First-principles data

Compound; Space group; System; observed; Method; Remark; Result
Li₂GeO₃; Cmc2₁, no. 36; Sb replacing Ge (SbGe), under the most favorable growth conditions for the defect; -; r²SCAN with HSE06 band edges; further charges may be stable; defect formation energy at mid-gap 1.17 eV
Ir₂BaGeAs; I4mm, no. 107; -; -; r2SCAN meta-GGA; -; "size of the Ir NMR quadrupolar coupling CQ 189 MHz; highest-frequency Ir NQR line 94.8 MHz"
HgTl₄F₄; I4/m, no. 87; -; -; r²SCAN+rVV10; -; "principal EFG component Vzz at the Hg site 2.09 ×10²¹ V/m²; ηQ(Hg) 0.00; size of the Hg NMR quadrupolar coupling CQ 19.5 MHz; highest-frequency Hg NQR line 9.76 MHz"
IrMgBaO₆; P312, no. 149; 193Ir Mössbauer spectroscopy; -; r2SCAN meta-GGA; -; "ΔEQ(Ir) -5.49 mm/s; principal EFG component Vzz at the Ir site -35.5 ×10²¹ V/m²; ηQ(Ir) 0.13"
AuCoCaP; P4/nmm, no. 129; -; -; r²SCAN + spin-orbit coupling; -; "local orbital moment on Co for spin quantisation along the c axis 0.010 μB; mL(Co) with spins along the a direction 0.013 μB"
CrNi2Zn; P4/mmm; -; -; r²SCAN + spin-orbit coupling; -; "MAE per unit volume 0.21 MJ/m³; magnetic anisotropy energy (MAE) 0.061 meV per magnetic atom"
YAsTe; Pnma, no. 62; -; -; r²SCAN + spin-orbit coupling; The undoped crystal's own electrons and holes change the coefficient by 10 μV/K or more up to 10²¹ per cm³ at 300 K, up to 10²¹ at 600 K and up to 10²¹ at 900 K, and the second set's often at heavier doping and lower temperature too. Those values, of which some even have their sign reversed, hang on the overlap, and on giving electrons and holes the same relaxation time. r2SCAN can close a real gap. HSE06 gives these bands no gap; "σaa/τ at zero doping and T = 300 K 25 ×10¹⁸ per Ω m s; σaa/τ at zero doping and T = 600 K 24 ×10¹⁸ per Ω m s; σaa/τ at zero doping and T = 900 K 23 ×10¹⁸ per Ω m s; relaxation-time-normalized electrical conductivity of the undoped crystal parallel to the c axis at room temperature 47 ×10¹⁸ per Ω m s; relaxation-time-normalized electrical conductivity of the undoped crystal parallel to the c axis at 600 K 52 ×10¹⁸ per Ω m s; relaxation-time-normalized electrical conductivity of the undoped crystal parallel to the c axis at 900 K 60 ×10¹⁸ per Ω m s"
Sr8Sn2Ge; C2/m; 119Sn Mössbauer spectrum; -; r2SCAN meta-GGA; -; "ΔEQ(Sn) -0.74 mm/s; principal EFG component Vzz at the Sn site 8.45 ×10²¹ V/m²; ηQ(Sn) 0.59"
HgMgTe₂; C2/c, no. 15; -; -; r²SCAN+rVV10; -; "size of the Hg NMR quadrupolar coupling CQ 537 MHz; highest-frequency Hg NQR line 269 MHz"
CoMn₂; Cmcm, no. 63; -; -; r²SCAN + spin-orbit coupling; -; "MAE per unit volume 0.52 MJ/m³; magnetic anisotropy energy (MAE) 0.041 meV per magnetic atom"
SrMo₃O₁₄P₂; P2₁/m, no. 11; calculated at 600 K; -; r²SCAN+U; -; heat-carrier mean free path (median) 5.7 nm
Th4Pt3Au; Imm2; 197Au Mössbauer spectrum; -; r2SCAN meta-GGA; -; "ΔEQ(Au) 1.65 mm/s; principal EFG component Vzz at the Au site 15.1 ×10²¹ V/m²; ηQ(Au) 0.43"
glassy As₁₃Se₇₂Te₁₅; -; -; -; r²SCAN with HSE06's shift; -; calculated Tauc gap energy ET 1.374 eV
CdIrF6; R-3; -; -; r2SCAN meta-GGA; -; calculated band gap with SOC 0.68 eV
Sr6Bi2O11; P1; electrons; -; r²SCAN + spin-orbit coupling; -; "peak τ-scaled power factor σS²/τ at room temperature 2.6 ×10¹⁰ W/(m K² s); peak τ-scaled power factor σS²/τ at 600 K 5.8 ×10¹⁰ W/(m K² s); peak τ-scaled power factor σS²/τ at 900 K 8.4 ×10¹⁰ W/(m K² s)"
CdO; P3m1, no. 156; p-type transport; -; HSE06 + spin-orbit coupling; -; "thermopower at 600 K for a doping level of 1e+18 cm⁻³ 723 uV/K; thermopower at 600 K for a doping level of 1e+19 cm⁻³ 525 uV/K; thermopower at 600 K for a doping level of 1e+20 cm⁻³ 330 uV/K; thermopower at 600 K for a doping level of 1e+21 cm⁻³ 158 uV/K"
Rb6I2Cl3; C2/m; -; -; r²SCAN+rVV10; -; net magnetization 0.00 μB per atom
Sn₃Sr₅; I4/mcm, no. 140; p-type transport; -; HSE06 + spin-orbit coupling; -; "thermopower at room temperature for a doping level of 1e+18 cm⁻³ -6 uV/K; thermopower at room temperature for a doping level of 1e+19 cm⁻³ 1 uV/K"
AgIrLa₂; P2₁/m, no. 11; 193Ir Mössbauer spectroscopy; -; r2SCAN meta-GGA; -; "ΔEQ(Ir) -2.67 mm/s; principal EFG component Vzz at the Ir site -15.9 ×10²¹ V/m²; ηQ(Ir) 0.75"
ZnBa₂O₃; C2/c, no. 15; Cr replacing Zn (CrZn); -; r²SCAN with HSE06 band edges; -; (2-/1-) CTL below the CBM 0.33 eV
CaV2O4; R3m; -; -; r²SCAN + spin-orbit coupling; -; "MAE per unit volume 0.033 MJ/m³; magnetic anisotropy energy (MAE) 0.0088 meV per magnetic atom"
Ga₂MnTi₂; P4/mbm, no. 127; -; -; r2SCAN meta-GGA; -; Curie point Tc 636 K
Pb2V2O5(SeO3)2; P-1; on the r2SCAN structure; Pb2V2O5(SeO3)2 (triclinic): band gap = 2.39 eV; evGW0; -; calculated band-gap energy 4.54 eV
ZnSr₂N₂; I4/mmm, no. 139; O replacing N (ON), under the most favorable growth conditions for the defect; -; r²SCAN with HSE06 band edges; further charges may be stable; formation energy at the VBM for charge state +1 -0.16 eV
AlNiCoSc; F4̄3m, no. 216; -; -; r²SCAN + spin-orbit coupling; -; "MAE per unit volume -0.28 MJ/m³; magnetic anisotropy energy (MAE) -0.096 meV per magnetic atom"
AlLaSr; Cmcm, no. 63; -; -; r2SCAN meta-GGA; -; volume per atom 38.5 Å3/atom
CoEuF₆; P1̄, no. 2; -; -; r²SCAN+U; -; ΔHf -3.00 eV atom⁻¹
IrCaSiN; P4/nmm, no. 129; -; -; r2SCAN meta-GGA; -; "principal EFG component Vzz at the Ir site 34.1 ×10²¹ V/m²; ηQ(Ir) 0.00"
hafnon (HfSiO₄); -; N in an interstitial position (Nᵢ); -; r²SCAN with HSE06 band edges; -; "(4+/5+) CTL above the VBM 0.25 eV; (3+/4+) CTL above the VBM 0.38 eV"
Pt3AuZn8; I4/mmm; -; -; r2SCAN meta-GGA; -; "principal EFG component Vzz at the Au site -0.98 ×10²¹ V/m²; ηQ(Au) 0.00; size of the Au NMR quadrupolar coupling CQ 13.0 MHz; highest-frequency Au NQR line 6.48 MHz"
Ir₂MoTi₃; P4/mmm, no. 123; 193Ir Mössbauer spectroscopy; -; r2SCAN meta-GGA; -; "ΔEQ(Ir) -3.01 mm/s; principal EFG component Vzz at the Ir site -19.5 ×10²¹ V/m²; ηQ(Ir) 0.00"
L11 CuNi; R3̄m, no. 166; -; -; r2SCAN meta-GGA; -; Néel transition temperature 160 K